| Crystal | System | Method | Remark | Result |
|---|---|---|---|---|
| OH(a) → H(a) + O(a) dissociation step on the Ni(111) facet | - | rev-vdW-DF2 | this method missed its lab check | forward barrier Ea,fwd, referenced to the adsorbed reactant 1.03 eV |
| MoSi2(110) surface step MoOBr4(a) → MoOBr3(a) + Br(a) (tetragonal phase, Mo/Si-terminated) | - | rev-vdW-DF2 | this method missed its lab check; the barrier may be too low, as DFT didn't follow the whole path | forward barrier Ea,fwd, referenced to the adsorbed reactant 0.37 eV; ETS − E(gas-phase reactant) -5.19 eV |
| reaction Cu(acac)2* → Cu(acac)* + acac* on Al-terminated θ-CuAl2(001) precovered with 15.9 Al per nm² | 1.83 nm² cell, acac: acetylacetonate | r2SCAN+rVV10//rev-vdW-DF2 | the same calculation in rev-vdW-DF2 missed its lab check on clean surfaces' barriers; a bond is so stretched that an adsorbate may be little more than its pieces; an adsorbed state may be short-lived; it may split as it lands; the saddle is mainly another motion than the bond's breaking | forward barrier Ea,fwd, referenced to the adsorbed reactant 0.04 eV |
| reaction Ru(chd)(CO)2* → Ru(chd)(CO)* + CO* on Ru(10-15) | chd: 1,3-cyclohexadiene | rev-vdW-DF2 | this method missed its lab check | forward barrier Ea,fwd, referenced to the adsorbed reactant 0.10 eV |
| reaction Rh(C2H4)2(Cp)* → Rh(C2H4)(Cp)* + C2H4* on Rh(111) precovered with 3.8 NH per nm² | in-plane cell area 1.57 nm² | rev-vdW-DF2 | this method missed its lab check on clean surfaces' barriers; only an estimate, as no saddle converged | forward barrier Ea,fwd, referenced to the adsorbed reactant 1.13 eV; difference in gas-referenced transition-state energy between the covered and clean surfaces (covered − clean) 0.07 eV |
| MoF3(ads) → MoF2(ads) + F(ads) on Si-terminated Mo5Si3(110) | - | RPBE//rev-vdW-DF2 | - | forward barrier Ea,fwd, referenced to the adsorbed reactant 0.17 eV |
| Ta(CH3)Cl(ads) → TaCl(ads) + CH3(ads) on ε-TaN(10-11) (N termination) | - | r2SCAN+rVV10//rev-vdW-DF2 | the same calculation in rev-vdW-DF2 missed its lab check | forward barrier Ea,fwd, referenced to the adsorbed reactant 0.59 eV |
| reaction Me-amd* → CH3NC(CH3)NCH2* + H* on Ni/Si-terminated NiSi(111) | Me-amd: N,N'-dimethylacetamidinate | r2SCAN+rVV10//rev-vdW-DF2 | the same calculation in rev-vdW-DF2 missed its lab check | forward barrier Ea,fwd, referenced to the adsorbed reactant 1.45 eV |